crystal & space group & method & remark & total magnetic moment per atom [μB/atom] \\
\hline
Li3Cu13 & Im-3m & r²SCAN & - & 0.00 \\
O5 Sr2 W1 & Pnma, orthorhombic & HSE & - & 0.00 \\
FeCo6Ga5 & Cmmm & r²SCAN & - & 0.00 \\
Ac1 Sb1 & Fm$\bar{3}$m, cubic & r²SCAN & - & 0.00 \\
Ce1 Mg1 Pt1 & P$\bar{6}$2m, hexagonal & r2SCAN+rVV10 & the magnetic order is undecided & 0.40 \\
WRh8 & I4/mmm & r²SCAN & - & 0.00 \\
GaV3O9 & C2/c & r2SCAN+U+rVV10 & - & 0.00 \\
O8 Ti1 W1 Y2 & I$\bar{4}$, tetragonal & r²SCAN & - & 0.00 \\
SrCa(O2)2 & C2 & r²SCAN & - & 0.00 \\
Sc2CuS & Cmcm & r²SCAN & - & 0.00 \\
Mg2 Th1 & Fd$\bar{3}$m, cubic & r²SCAN & - & 0.00 \\
As2 Zr1 & Pnma, orthorhombic & r²SCAN & - & 0.00 \\
BaIr2In3 & Cmcm & r2SCAN+rVV10 & - & 0.00 \\
P12 Ru19 Y5 & P$\bar{6}$2m, hexagonal & r²SCAN & - & 0.00 \\
V2MoSnH & Ama2 & r²SCAN & - & 0.00 \\
thortveitite-type In$_{2}$Ge$_{2}$O$_{7}$ & C2/m, monoclinic & r²SCAN & - & 0.00 \\
Co1 La2 Ni1 O6 & P2$_{1}$/c, monoclinic & r2SCAN+U & - & 0.30 \\
O8 Si2 V3 & Pc, monoclinic & r2SCAN+U & - & 0.00 \\
Ti2Sn3 & Cmce & r²SCAN & - & 0.00 \\
Cs1 Cu1 Se4 Y2 & Cmcm, orthorhombic & r²SCAN & - & 0.00 \\
CsAgP2O6 & P21/c & HSE & - & 0.00 \\
B1 Rb3 S3 & P2$_{1}$/c, monoclinic & r2SCAN+rVV10 & - & 0.00 \\
CaRu3B2 & P6/mmm & r²SCAN & the magnetic order is undecided & 0.28 \\
Mn1 Se5 Zn4 & Cm, monoclinic & r²SCAN & - & 0.00 \\
Fe(OH)2 & P-3m1 & r2SCAN+U+rVV10 & - & 0.00 \\
Ga1 Ni1 Sn1 & Pnma, orthorhombic & r²SCAN & - & 0.00 \\
K2FeO4 & Pnma & r2SCANh & - & 0.00 \\
F13 Hf2 Na5 & C2/m, monoclinic & r²SCAN & - & 0.00 \\
Al1 Gd3 O6 & Cmc2$_{1}$, orthorhombic & r²SCAN & the magnetic order is undecided & 0.70 \\
AlZr4N3 & P63/mmc & r²SCAN & - & 0.00 \\
Au1 I4 In1 & I$\bar{4}$, tetragonal & r2SCAN+rVV10 & - & 0.00 \\
Ba3SrI8 & Pm & r²SCAN & - & 0.00 \\